Calculated properties

clean (0001) surface of ruthenium, surface Ru atom (bonded to 9 Ru, and to Cl of the adsorbate; level with the adsorbate-free surface's top heavy atom; one of 3 alike) beside reacted AlMeCl2 (split into CH3AlCl (on Ru) and Cl (on Ru)), adsorbed at a surface density of 0.99 × 10¹⁴ per cm² by RPBE ΔSCF on r²SCAN+rVV10 geometries (remark: its lab check passed, but had no case like this; other products may be lower) → core-level Ru 3d5/2 binding energy (from the Fermi level, calibrated to one measured line) 279.75 eV, core-level Ru 3d5/2 binding-energy shift (relative to the substrate's own line) -0.25 eV
bare RuAl(110), surface Ru atom (bonded to 6 Al and 4 Ru, and to Zn of the adsorbate; level with the adsorbate-free surface's top heavy atom; one of 2 alike) beside reacted ZnMe2 (split into CH3Zn (on Ru) and CH3 (on Al and Ru)), coverage 1.00 per nm² by RPBE ΔSCF on r²SCAN+rVV10 geometries (remark: its lab check passed, but had no case like this; its calibration, in a metal, may not carry over; other products may be lower) → core-level Ru 3d5/2 binding energy (from the Fermi level, calibrated to one measured line) 278.60 eV